Task: estimate the PBEsol result for PbRh₂S₆ [P-31m].
Answer: lowest optical phonon frequency at Γ (imaginary shown as negative) -37.84 1/cm

Q: What does rVV10 give for C20H14N4 [P-1] (at 3 GPa)?
A: The calculated E_g^dir is 1.823 eV.

Task: estimate the r²SCAN+D3(BJ)-ATM result for Y2Ge2O7 [P43212].
Answer: low-frequency dielectric constant 10.8

Q: What does HSE06+D3 give for CH₄N₂O [Pnma] (at p = 2 GPa) (remark: doubtful: two programs disagree under rVV10)?
A: The calculated E_g^dir is 6.909 eV.